Simulation summary

Within DFT (PBEsol), IrCoPbO₆ (P3̄1m, No. 162) (remark: doubtful) is found to have an E − E(P312 ordering) of 48.09 meV/atom.
Within hybrid DFT (HSE06), FeRh₃Ni₃ (I4mm, No. 107) (remark: doubtful: the cell isn't fully relaxed) is found to have a heat of formation of -0.10 eV/atom.